crystal	space group	case	functional	remark	result	experiment
Ga2AlBSb4	P3m1	+1% biaxial strain in the (0001) plane	DFT (PBEsol)	-	density of states within about 0.2 eV of the Fermi energy 0.056 states/eV per atom; strain energy 2.071 meV per atom; mean in-plane stress (negative in compression) 1.244 GPa	-
Nb3CoAl3Ga2	P-62m	-	DFT-LDA	-	density of states within about 0.2 eV of the Fermi energy 1.045 states/eV per atom; maximum atom-resolved spin moment 0.000 Bohr magnetons	-
NbTiSi	I4/mmm, no. 139	lattice fixed to that of ZrTiSi	hybrid DFT (HSE06)	-	density of states within about 0.2 eV of the Fermi energy 0.496 states/eV per atom	-
BiSbAs<sub>2</sub>	R3m, no. 160	+1% [1-100] uniaxial strain	r2SCAN+rVV10	-	density of states within about 0.2 eV of the Fermi energy 0.155 states/eV per atom; Fermi velocity averaged over the Fermi surface 4.841 10⁵ m/s; strain energy 0.609 meV per atom; longitudinal stress in uniaxial tension (+) or compression (−) 0.710 GPa	-
TaTiC	Pmmn	-	r2SCAN+rVV10	-	density of states within about 0.2 eV of the Fermi energy 0.573 states/eV per atom	-
B2 MnPd	Pm-3m, no. 221	-	HISS	not the ground state	density of states within about 0.2 eV of the Fermi energy 0.354 states/eV per atom; spin polarization around the Fermi energy -23.14 %; maximum atom-resolved spin moment 4.564 Bohr magnetons	MnPd (CuAuI type, P4/mmm): ordered moment 4.4 μB (for Mn, 298 K, neutron diffraction)
LaGaAl	C2/m, no. 12	-	SG4	-	density of states within about 0.2 eV of the Fermi energy 0.491 states/eV per atom	-
MgMnCo2	P4/mmm	-2.25% biaxial strain in the (001) plane	DFT (r2SCAN)	-	density of states within about 0.2 eV of the Fermi energy 0.766 states/eV per atom; Fermi velocity averaged over the Fermi surface 2.602 10⁵ m/s; spin polarization around the Fermi energy 7.58 %; maximum atom-resolved spin moment 2.531 Bohr magnetons; strain energy 9.329 meV per atom; mean in-plane stress (negative in compression) -5.379 GPa	-
Nb<sub>3</sub>C	Cmcm, no. 63	lattice fixed to that of V<sub>3</sub>C	optB86b-vdW	-	density of states within about 0.2 eV of the Fermi energy 0.456 states/eV per atom	-
Co<sub>2</sub>VSi<sub>2</sub>	I4/mmm, no. 139	-	LDA (VWN)	-	density of states within about 0.2 eV of the Fermi energy 0.728 states/eV per atom	-
Hf<sub>2</sub>Pd	I4/mmm, no. 139	-	r2SCAN-L	-	density of states within about 0.2 eV of the Fermi energy 0.659 states/eV per atom; Fermi velocity averaged over the Fermi surface 4.450 10⁵ m/s	-
La<sub>2</sub>CuSi	Pmm2, no. 25	lattice fixed to that of La<sub>2</sub>CuAl	DFT (PBEsol)	-	density of states within about 0.2 eV of the Fermi energy 0.774 states/eV per atom; Fermi velocity averaged over the Fermi surface 2.357 10⁵ m/s; direction-averaged Drude plasma frequency 2.424 eV; bulk resistivity × MFP, directional mean 20.89 10⁻¹⁶ Ω m²	-